DFT results

1. bare Cu(111), reaction C6H13S* + H2 → HexSH + H* at a full inhibitor layer of hexanethiol (bound by HexSH → C6H13S* + ½ H2; 6.1 per nm²), 1.48 nm² cell: r2SCAN+rVV10 d$_{TS}$(H–S) of the bond formed in the reaction 1.74 Å, H-H separation in the transition state, bond broken in the reaction 0.98 Å, smallest of the 3 scissile sulfur–copper bond distances at the transition state 2.32 Å, longest sulfur–copper distance in the transition state among the 3 such bonds broken in the reaction 3.29 Å, TS imaginary frequency (lower bound) 745 cm-1, ZPE(TS) − ZPE(separated reactants) 0.03 eV